Simulation summary

When the reaction RuCp2 → C10H9Ru* + H* (by C-H scission, with the H going to the surface's N; RuCp2 = bis(cyclopentadienyl)ruthenium) at a full inhibitor layer of bis(dimethylamino)dimethylsilane (bound by SiMe2(NMe2)2 → SiC4H12N* + C2H6N*; 1.1 per nm²) on clean TiN (100) facet (1.78 nm² periodic slab model) is calculated with optB88-vdW//r2SCAN+rVV10 (remark: not checked against measurements), the apparent activation energy relative to the separated reactants is 0.91 eV, the inhibitor-induced shift in transition-state energy (inhibited minus uninhibited surface, each at its best site) is 0.60 eV and the energy of the adsorbed products relative to the separated reactants is 0.57 eV.
When the reaction Ru(C6H6)(chd) → Ru(C6H6)* + chd (Ru(C6H6)(chd) = (benzene)(1,3-cyclohexadiene)ruthenium) at a full inhibitor layer of acetic acid (bound by AcOH + OH* → C2H3O2* + H2O; 3.4 per nm²), less one molecule per cell, on amorphous SiO2 surface with an OH density of 4.1 nm⁻² (1.45 nm² periodic slab model) is calculated with optB88-vdW//r2SCAN+rVV10 (remark: not checked against measurements; from a constrained structure, not a true saddle; one patch of a glass that a learned potential made; the constraint may raise the top; the slab has a lower form; the true top may be higher), the apparent activation energy relative to the separated reactants is 1.99 eV, the activation energy from the adsorbed state is 2.91 eV and the inhibitor-induced shift in transition-state energy (inhibited minus uninhibited surface, each at its best site) is 1.65 eV.
When the reaction O-H* + MoO2Cl2 → O-MoO2Cl* + HCl at a full inhibitor layer of iodoethane (bound by EtI + H* → C2H5* + HI; 4.5 per nm²), less one molecule per cell, on amorphous Al2O3 with 7.2 OH per nm² (1.11 nm² cell) is calculated with optB88-vdW//r2SCAN+rVV10 (remark: not checked against measurements; one patch of a glass that a learned potential made; the slab has a lower form), the apparent activation energy relative to the separated reactants is -0.43 eV, the activation energy from the adsorbed state is 0.65 eV, the energy of the adsorbed products relative to the separated reactants is -0.88 eV and the overall energy change of reaction from isolated reactants to isolated products is -0.54 eV.
When the reaction [CH3O3S]* + MoO2Cl2 → Cl* + [CH3O3S]MoO2Cl at a full inhibitor layer of methanesulfonic acid (bound by MeSO3H + NH2* → CH3SO3* + NH3; 3.4 per nm²) on a-Si3N4 slab terminated by NH2 (4.3 nm⁻²) and NH (4.3 nm⁻²) (1.16 nm² periodic slab model) is calculated with optB88-vdW//r2SCAN+rVV10 (remark: not checked against measurements; from a constrained structure, not a true saddle; its edge-sharing tetrahedra may be unusually reactive; one patch of a glass that a learned potential made; the slab has a lower form), the apparent activation energy relative to the separated reactants is 1.60 eV and the activation energy from the adsorbed state is 2.41 eV.
We ran r2SCAN+rVV10 on the reaction Ru(chd)(CO)3 → C9H7O3Ru* + H* (by C-H scission; Ru(chd)(CO)3 = tricarbonyl(1,3-cyclohexadiene)ruthenium) at a full inhibitor layer of butanethiol (bound by BuSH → C4H9S* + ½ H2; 5.7 per nm²) on Ru(0001) (clean surface) (1.57 nm² periodic slab model) (remark: not checked against measurements; from a constrained structure, not a true saddle) and found that its apparent activation energy relative to the separated reactants is 5.21 eV, its activation energy from the adsorbed state is 5.68 eV and its inhibitor-induced shift in transition-state energy (inhibited minus uninhibited surface, each at its best site) is 8.19 eV.
When the reaction Mo(PhEt)2 → C16H19Mo* + H* (by C-H scission; Mo(PhEt)2 = bis(ethylbenzene)molybdenum) at a full inhibitor layer of (dimethylamino)trimethylsilane (bound by SiMe3(NMe2) → SiC5H14N* + ½ H2; 2.0 per nm²), less one molecule per cell, on Mo(110) (clean surface) (1.54 nm² periodic slab model) is calculated with rev-vdW-DF2//r2SCAN+rVV10 (remark: not checked against measurements; a structure isn't fully relaxed), the apparent activation energy relative to the separated reactants is -2.68 eV, the inhibitor-induced shift in transition-state energy (inhibited minus uninhibited surface, each at its best site) is 0.41 eV and the energy of the adsorbed products relative to the separated reactants is -3.06 eV.
When the reaction Ru(EtCp)2 → C14H17Ru* + H* (by C-H scission; Ru(EtCp)2 = bis(ethylcyclopentadienyl)ruthenium) at a full inhibitor layer of bis(dimethylamino)dimethylsilane (bound by SiMe2(NMe2)2 → SiC4H12N* + C2H6N*; 1.3 per nm²), less one molecule per cell, on W(110) (clean surface) (1.48 nm² periodic slab model) is calculated with r2SCAN+rVV10 (remark: not checked against measurements), the apparent activation energy relative to the separated reactants is -2.71 eV, the activation energy from the adsorbed state is 0.56 eV, the inhibitor-induced shift in transition-state energy (inhibited minus uninhibited surface, each at its best site) is 1.32 eV and the energy of the adsorbed products relative to the separated reactants is -3.70 eV.
When the reaction Ru(tmm)(CO)3 → Ru(tmm)(CO)2* + CO (Ru(tmm)(CO)3 = tricarbonyl(trimethylenemethane)ruthenium) at a full inhibitor layer of aniline (bound by aniline + OH* → C6H6N* + H2O; 4.2 per nm²), less one molecule per cell, on amorphous HfO2 with 6.7 OH per nm² (1.19 nm² cell) is calculated with r2SCAN+rVV10 (remark: not checked against measurements; from a constrained structure, not a true saddle; one patch of a glass that a learned potential made), the apparent activation energy relative to the separated reactants is 1.84 eV, the activation energy from the adsorbed state is 2.41 eV and the inhibitor-induced shift in transition-state energy (inhibited minus uninhibited surface, each at its best site) is 1.13 eV.